First-principles data

With DFT-r2SCAN, we obtain for B2 MnPd (+3.6% shear, axes [110] and [001]) (remark: not the ground state) a net spin moment of 2.3 μB per atom.

Calculations on Sr2Fe2OS2Cl2 (I4/mmm) with TM yield a net spin moment of 0.9 μB per atom.

Calculations on CrPd2 intermetallic (Fmmm) with DFT-PBEsol yield a net spin moment of 0.0 μB per atom.

Calculations on Mn2FeCoNi8 intermetallic (Fmmm) with r²SCAN+rVV10 (remark: not the ground state) yield a net spin moment of 1.4 μB per atom.

With HISS, we obtain for MnHgCl2 (manganese mercury chloride) (C2/m) a net spin moment of 0.0 μB per atom.

Calculations on LaCo2SiAs (I4mm) with DFT (LDA) yield a net spin moment of 0.3 μB per atom.

With TM, we obtain for Ni3AgN (Pm-3m) (-1.5% biaxial strain in the (001) plane) a net spin moment of 0.1 μB per atom.

Calculations on RbIrF6 (R-3m) (on the lattice of KIrF6) with DFT-r2SCAN yield a net spin moment of 0.2 μB per atom.

With DFT-HSE06, we obtain for thortveitite-type Co2As2O7 (under 10 GPa) a net spin moment of 0.5 μB per atom.

With PBEsol+SOC, we obtain for Fe5Ir intermetallic (C2/m) a net spin moment of 2.2 μB per atom.

With HSE06+D3(BJ), we obtain for 1T-VSe2 (P-3m1) (ε_[0001] = -1%, uniaxial) a net spin moment of 0.3 μB per atom.

With MS1, we obtain for TiFe4Pd intermetallic (F-43m) (remark: doubtful) a net spin moment of 1.4 μB per atom.